compound & symmetry & system & functional & remark & result \\
\hline
Fm-3m Rb2TeCl6(111) on P63mc InN(0001)A & - & - & r2SCAN+rVV10 & - & interface dipole potential -0.36 eV \\
α-ThCl4 & - & electrons as charge carriers & HSE06+SOC & The electrons are so heavy that they may hop rather than move in bands, which the calculation assumes & maximum PF/τ at 300 K 11 ×10¹⁰ W/(m K² s); maximum PF/τ at 600 K 9.9 ×10¹⁰ W/(m K² s); maximum PF/τ at 900 K 8.5 ×10¹⁰ W/(m K² s) \\
AlSc2 & P63/mmc, #194 & - & DFT-r2SCAN & - & T_Curie 105 K \\
Ir2CeGe2 & P4/nmm, #129 & 193Ir Mössbauer resonance & DFT-r2SCAN & - & site-averaged isomer shift δIS (rel. to Ir metal) 0.15 mm/s \\
AuGe2Te2 & C2/c, #15 & - & r2SCAN+rVV10 & - & electric field gradient (EFG) Vzz at gold nuclei -8.47 ×10²¹ V/m²; quadrupole asymmetry parameter for gold 0.79; abs(CQ) for Au 112 MHz; Au NQR frequency ν_NQR (highest line) 61.5 MHz \\
Ba2Ca3Pd2 & C2/m & - & DFT-r2SCAN & - & plasma energy ħω_p 2.03 eV; r.m.s. Fermi speed 3.26 ×10⁵ m/s; ρ·λ 41.5 ×10⁻¹⁶ Ω m²; ωp,min 1.87 eV; Drude plasma energy (maximum over directions) 2.24 eV; ρλ product along the best axis 34.1 ×10⁻¹⁶ Ω m² \\
MnSiB2O6 & R-3, #148 & - & r2SCAN+SOC & - & magnetic anisotropy energy (MAE) 0.0098 meV per magnetic atom \\
Ba2ZnSb2 & Ibam & Sb vacancy & DD-RSH-CAM & further charges may be stable & trap level Et − Ev (+2/+1) 0.07 eV; trap depth Ec − Et (+2/+1) 0.80 eV; trap level Et − Ev (+1/0) 0.84 eV; trap depth Ec − Et (+1/0) 0.03 eV \\